K3MoF6 (Fm-3m): theory against experiment

### Lattice constant a
| source | value | notes |
|---|---|---|
| PBEsol | 8.974 Å | calculated |
| r2SCAN | 8.999 Å | calculated |
| measured | 8.784 Å | (NH4)3FeF6 type, single crystal, X-ray diffraction |

### Density
| source | value | notes |
|---|---|---|
| PBEsol | 3.007 g/cm³ | calculated |
| r2SCAN | 2.98 g/cm³ | calculated |
| r2SCAN+U | 2.96 g/cm³ | calculated |
| PBE | 2.85 g/cm³ | calculated |
| measured | 3.23 g/cm³ | (NH4)3FeF6 type |